Calculations on the SrAu<sub>3</sub>Sn<sub>3</sub>(001) surface (Pmmn) (9.5 Å film) with HSEsol (remark: doubtful) yield a density of states within about 0.2 eV of the Fermi energy of 0.269 states/eV per atom.